Task: estimate the RPBE result for CaCuO$_7$P$_2$ (P2$_1$/c, monoclinic).
Answer: formation energy -2.02 eV per atom